First-principles data

With DFT-LDA, we obtain for 4H-ZnSe in P63mc an electron effective mass m* of 0.09 m_e. When ZnSe (F-43m) is measured, the electron mass is 0.16 m_e (298 K, density-of-states).
Calculations on MoWSe2Te2 in P-6m2 (1 + 1 superlattice) with optB88-vdW yield an electron effective mass m* of 0.74 m_e.
With PBEsol+D3(BJ), we obtain for AlGaN2 in P-4m2 (2 + 2 superlattice) an electron effective mass m* of 0.23 m_e.
With GLLB-SC, we obtain for Hf2ZrTiO8 in P-4m2 (2 + 2 superlattice) an electron effective mass m* of 1.85 m_e.
With DFT-LDA, we obtain for AlGaPAs in P-4m2 (2 + 2 superlattice) an electron effective mass m* of 0.30 m_e.
Calculations on RbAgY2F8 in P2_1/m (2 + 2 superlattice) with DFT (PBEsol) yield an electron effective mass m* of 0.87 m_e.
Calculations on BaSrTi2O6 in P4mm (2 + 2 superlattice) with DFT (PBE) yield an electron effective mass m* of 0.65 m_e.
Calculations on GaBIn2P4 in P-4m2 (3 + 3 superlattice) with DFT (PBE) (remark: doubtful) yield an electron effective mass m* of 0.17 m_e.